r²SCAN predicts that Lu6Ca2NaCsO12 (C2/m, no. 12) has a density of 6.62 g/cm³ and a cohesive energy Ec of 6.37 eV per atom.